Computed values

Formula & Case & Theory & Remark & ¹⁷O QCC (C_Q) [MHz] \\
\hline
a-InGaZnO$_{4}$ cooled at a rate of 270 × 10¹² K/s & O atom (bonded to 1 Ga and 3 Zn; to 1 Ga and 2 Zn without the defect; 2.46 Å from the defect) at interstitial H (charge -1; as H on metal; nearest metals Zn at 1.7 Å, Zn at 1.7 Å, Zn at 2.4 Å, Zn at 2.5 Å and Zn at 3.0 Å) & LAK on r2SCAN geometries & such values missed their lab check; a learned potential made the glass; usually not the lowest form at this charge & -3.45 \\